{"formula": "bare GaSb(110)", "case": "etch step *GaCl + HCl(g) → *GaCl-Cl + H (on 1 Sb) (HCl splitting its H-Cl bond; once the site has reacted with 1 HCl), 1.58 nm² cell", "xc": "HSE06-D3(BJ)//r²SCAN+rVV10", "remark": "not checked against measurements; other bonds change too; the product isn't quite the equation's", "product energy relative to the separated reactants [eV]": -0.92}
{"formula": "zinc blende ZnS", "sg": "F4̄3m", "case": "Co_{Zn}, lowest-energy configuration for each charge state", "xc": "r2SCAN meta-GGA", "remark": "not checked against measurements", "relaxation volume at charge -1, Fermi level at the top of the valence band [Å³]": -4.7, "charge-state -1 relaxation volume, Fermi level pinned to the conduction band edge [Å³]": -14.1, "dΔE_f/dε for (001) in-plane biaxial strain (positive in tension), q = -1, εF = 0 at the VBM [meV/%]": 19, "rate of change of the formation energy with uniaxial-stress tensile strain along [110], q = -1, Fermi energy at the valence band edge, lowest value over orientations [meV/%]": 4, "maximum strain derivative of the defect formation energy over orientations, uniaxial tension along [110], charge state -1, Fermi level at the VBM [meV/%]": 15}
{"formula": "aqueous Hf(OH)F₂-OHf(OH)₃ + H₂O₂ reaction (Hf–O cleaved, etchant O–O bond preserved, HfO₂ cluster model)", "case": "extra explicit waters: 3, etchant: 1 M, path: new group binds to the metal first", "xc": "LC-ωPBE-D3(BJ)/SMD//B3LYP-D4", "remark": "this method missed its lab check; includes the metal's uptake of water; the metal may hold too few waters; forms with a further bridge, which can be much lower, were left out", "reactant-complex free energy at 25 °C, referenced to the free reactants [kJ mol⁻¹]": -95.1, "activation free energy from the separated reactants to the first transition state (Hf–O bond formation) at 25 °C [kJ mol⁻¹]": -73.4, "free energy of intermediate 1 (bond not yet cleaved, new ligand other than water bound to the metal) at 25 °C with respect to the separated reactants [kJ mol⁻¹]": -111.5, "ΔG of the second intermediate vs. separated reactants (bond intact, new ligand other than H2O on the metal, 25 °C) [kJ mol⁻¹]": -131.9, "G(TS3, Hf-O breaking) − ΣG(isolated reactants) at 25 °C [kJ mol⁻¹]": -64.1, "free energy of the product complex with respect to the isolated reactants at 25 °C [kJ mol⁻¹]": -92.3}
{"formula": "BPSG with an atomic ratio B:P:Si = 3:2:14 (modeled as Si₂₈B₆P₄O₇₅)", "case": "reaction P-O + HBr → P-Br + H-O of one molecule with one P-O bond, one typical site, d(P–O) = 1.56 Å, ∠P–O–Si = 138°, attacked P coordination 4 O, leaving O coordination 1 P + 1 Si", "xc": "r²SCAN+rVV10", "remark": "this method missed its lab check on reaction energies; the glass is a bond-switching model", "reaction energy ΔE referenced to the isolated molecule and the bare glass, negative if favorable [eV]": 0.68}